Simulation summary

amorphous silicon yttrium oxynitride (Si<sub>0.61</sub>Y<sub>0.39</sub>O<sub>0.81</sub>N<sub>0.663</sub>); r²SCAN (remark: a learned potential made the glass); total dielectric constant (electronic + ionic) 11.8